compound, system, functional, remark, transition-state energy referenced to the reactants at infinite separation [eV], activation barrier from the adsorbed state [eV]
a-SiO2 (4.1 OH/nm²), "reaction [CHO2]* + HfCl4 → Cl* + [CHO2]HfCl3 at a full inhibitor layer of HCOOH (bound by HCOOH + OH* → CHO2* + H2O; 4.1 per nm²), 1.45 nm² surface unit cell", HSE06-D3(BJ)//r²SCAN+rVV10, "not checked against measurements; from a constrained structure, not a true saddle; one patch of a glass that a learned potential made; the slab has a lower form", 0.10, 1.38